DFT results

We ran r²SCAN on substitutional palladium on the silver site (13-fold site) in Ca2ScAg3 in P4/mmm (8.33% Pd-doped) and found that its lattice parameter along the a axis is 3.546 angstrom, its unit-cell parameter c is 10.93 angstrom, its average bond length at the dopant site (13 nearest neighbors) is 3.186 angstrom and its per-atom volume change ΔV/V0 is -0.995 %.
When BaTeO4 in P21/c is calculated with r²SCAN, the calculated largest Eg near the Fermi energy is 3.103 eV and the calculated electronic gap between occupied and empty levels is 3.103 eV.
When the AgCu2PSe4 (100) surface in I-42m (film 11.4 angstroms in thickness) is calculated with N12-SX, the CBM depth below vacuum is 3.89 eV.
We ran r²SCAN on substitutional gallium on the aluminum site (site 4 of 4) in TiAg2Al9 in P4/mmm (11.1% Ga-doped) and found that its DOS within ~0.4 eV of EF is 0.392 states/eV per atom.